DFT results

[Ni(H₂O)₆]²⁺(aq), octahedral, triplet by ωB97M-V/SMD//B3LYP-D4 with no outer waters => lowest Wiberg bond order from Ni to water 0.16, highest Wiberg bond order from Ni to water 0.17